{"formula": "gaseous SnMe2F", "case": "name: fluorodimethyltin", "xc": "ωB97X-D3(BJ)", "zero-point energy [eV]": 2.000}
{"formula": "gaseous SO2Br⁻", "case": "singlet, anion of: bromodioxosulfur", "xc": "ωB97X-D3(BJ)", "zero-point energy [eV]": 0.229}
{"formula": "gaseous Bi(SH)2⁻", "case": "singlet, anion of: bis(sulfanyl)bismuth", "xc": "ωB97X-D3(BJ)", "zero-point energy [eV]": 0.496, "lowest harmonic wavenumber [cm-1]": 101, "highest harmonic wavenumber [cm-1]": 2733}
{"formula": "gaseous As(NH2)⁺", "case": "doublet, cation of: amidoarsenic", "xc": "ωB97X-D3(BJ)", "zero-point energy [eV]": 0.689}
{"formula": "gaseous AlCl3(NMe3)", "case": "name: trichloro(trimethylamine)aluminium", "xc": "ωB97X-D3(BJ)", "zero-point energy [eV]": 3.544}
{"formula": "gaseous SrF⁻", "case": "singlet, anion of: strontium monofluoride", "xc": "ωB97X-D3(BJ)", "zero-point energy [eV]": 0.026, "harmonic wavenumber [cm-1]": 417}
{"formula": "gaseous CH2NMe2⁻", "case": "singlet, anion of: dimethylaminomethyl radical", "xc": "ωB97X-D3(BJ)", "remark": "the ion is at best metastable", "zero-point energy [eV]": 2.853}
{"formula": "gaseous TaEt", "case": "name: ethyltantalum", "xc": "ωB97X-D3(BJ)", "zero-point energy [eV]": 1.701, "lowest harmonic wavenumber [cm-1]": 112, "highest harmonic wavenumber [cm-1]": 3125}